Compound  Space group  System  Functional  Surface energy [J/m²]
Ti₂NbP (100) surface  Cmcm  Ti₂NbP termination above Ti₂NbP  r²SCAN  2.44
C11H10Cl2CuIN2S2  P-1  (100) surface, ending in Cl over H  r²SCAN+rVV10  0.18
CaNi₅Ge₃ (001) surface  P4/mbm  half a layer of Ca termination above Ge  r²SCAN  1.25
PrSiP₃ (100) surface  Pna2₁  2 P termination above Si  r²SCAN  0.72
Sr4CaO5  I4/m  (310) surface, ending in Sr4CaO5 over Sr4CaO5  r²SCAN  0.64
K₂H₇P₃O₉ (101) surface  P1̄  HO (out of HO₃) termination above half a layer of H, PO, H, 2 O, half a layer of H, 2 O (out of HO₃) and K  r²SCAN  0.22
Li₃DySb₂ (0001) surface  P3̄m1  half a layer of Li termination above Li and Sb  r²SCAN  0.50
YAuSi (101̄2) surface  P6₃/mmc  AuSi termination above 2 Y  r²SCAN  1.22
BaZnSn  P63/mmc  (0001) surface, ending in half a plane of Ba over ZnSn  r²SCAN  0.75
Ba₂Ti₇O₁₆ (112̄3) surface  R3̄  2 O termination above 3 O  r²SCAN  0.42
KTlO (001) surface  C2/m  Tl termination above O  r²SCAN  0.36
La₂Se₂S (100) surface  Cmc2₁  La₂Se₂S termination above La₂Se₂S  r²SCAN+rVV10  0.89
spinel CuIr₂S₄ (111) surface  -  half a layer of Ir termination above Cu  r²SCAN  1.06
BaCa2P2  P-3m1  (10-11) surface, ending in Ca over P  r²SCAN+rVV10  0.61
MgZnPtO4  Imma  (101) surface, ending in half a plane of Mg over Zn  r²SCAN  1.38
CaNiGa₂ (010) surface  Cmcm  Ca termination above 2 Ga  r²SCAN  0.89
Pt2Mo-type MoNi₂ (011) surface  -  Ni termination above Mo  r²SCAN  3.03
ThAu₂ (101̄1) surface  P6/mmm  Au termination above Th  r²SCAN  1.13
La₃Ni₄Si₄ (100) surface  Immm  La₃Ni₄Si₄ termination above La₃Ni₄Si₄  r²SCAN  1.42
MgVO₃ (101) surface  Cmcm  MgVO₃ termination above MgVO₃  r²SCAN  0.88
Fe₃AlGe (0001) surface  R3̄m  half a layer of Ge termination above Fe₃Al  r²SCAN  1.61
VZn3  P4/mmm  (111) surface, ending in VZn3 over VZn3  r²SCAN  1.44
Sr₂P₄O₁₂·6H₂O (100) surface  P1̄  Sr termination above O  r²SCAN  0.39
kyanite-type Al₂GeO₅ (010) surface  P1̄  Al₂O₄ termination above AlGe₂O₄  r²SCAN  1.32